Computed values

Within r²SCAN, the (010) Ru2Pt surface in #71 (d_slab = 5.7 Å) is found to have a workfunction of 4.89 eV.